Al₂Sc in Fd3̄m, unsupported (110) film with a thickness of 0.62 nm, made, 5 atomic planes thick, aluminum outermost on each side by PBEsol on rescaled r2SCAN geometries (remark: functionals differ widely on its moments) → g(EF), electronic density of states per atom at the Fermi level 0.842 states/(eV atom)
TaN in Fm3̄m, unsupported (100) film with a thickness of 0.44 nm, made, 2-atomic-layer-thick film by PBEsol on rescaled r2SCAN geometries → g(EF), electronic density of states per atom at the Fermi level 0.548 states/(eV atom)